First-principles data

CaIr2Ga2 (space group Fddd) by DFT (r2SCAN) -> density 9.70 g/cm³, energy above competing phases -31 meV/atom, cohesive energy 5.06 eV/atom, states at Fermi level 0.07 per eV per atom
BaCd (space group #63) by r²SCAN+rVV10 -> shear modulus 7 GPa, Young's modulus 18 GPa
thorite (ThSiO4) by hybrid DFT (HSE06) -> net magnetic moment 0.00 μB per atom
Cs4BaI5 (space group R-3m) by DFT (r2SCAN) -> shear modulus 5 GPa, Young's modulus 14 GPa
MgCu2 Laves phase by DFT (r2SCAN) -> bulk modulus 104 GPa [experiment: bulk modulus = 88.8 GPa (single crystal, 200 K, adiabatic, from single-crystal elastic constants)]
Ti2TlC MAX phase by the Boltzmann equation for a metal (r²SCAN, scaled by Ziman's formula, with PBEsol's spin-orbit correction) -> phonon-limited resistivity at 77 K by Ziman's formula in r2SCAN, with any correction for spin-orbit coupling 1.35 μΩ cm
Y3Ru2Ga9 (space group #71) by DFT (r2SCAN) -> bulk modulus 111 GPa
Mg2TeSe (space group #160) by r²SCAN+rVV10 -> lattice thermal conductivity in its best direction at 300 K by the Boltzmann equation in r2SCAN 13.02 W/(m K)
Dy2YTaO7 (space group Cmcm) by hybrid DFT (HSE06) (remark: 4f levels left out) -> calculated band gap 5.15 eV
HgBeTe2 (space group #122) by AMSET without the carriers' screening of phonons (r²SCAN's bands fitted to HSE06's, with spin-orbit coupling) -> mobility of holes at 600 K by AMSET 25 cm²/(V s), peak power factor with holes at 600 K by AMSET 11.4 μW/(cm K²), Seebeck coefficient with 10¹⁹ holes per cm³ at 600 K by AMSET 358 μV/K, peak figure of merit with holes at 600 K for an assumed lattice 0.46, mobility of holes at 600 K by AMSET along the second-best axis 25 cm²/(V s), rate at which polar phonons scatter holes in the pure crystal at 600 K 139.9 per ps
Ni2InSbO6 (space group R3) by r²SCAN+DMFT at 600 K with no U on the anions -> photon energy at which an insulator's absorption reaches 5 per μm by DMFT 2.9 eV, solar absorptance of an insulator's 200 nm film by DMFT 21 %, absorption coefficient at 633 nm by DMFT 0.9 per μm, reflectance at 633 nm by DMFT 15 %
rock salt ZrAs by DFT (r2SCAN) -> resistivity at 300 K of a square wire 8 nm wide in r2SCAN, with any correction for spin-orbit coupling 48.1 μΩ cm, Drude lifetime of the electrons at 300 K in r2SCAN, with any correction for spin-orbit coupling 3.2 fs, phonon-limited resistivity at 77 K by Ziman's formula in r2SCAN, with any correction for spin-orbit coupling 8.13 μΩ cm, plasma energy in r2SCAN, with any correction for spin-orbit coupling 6.12 eV, rise of the phonon-limited resistivity with temperature at 300 K in r2SCAN, with any correction for spin-orbit coupling 0.348 % per K, ratio of the highest to the lowest resistivity by direction in r2SCAN, with any correction for spin-orbit coupling 1.00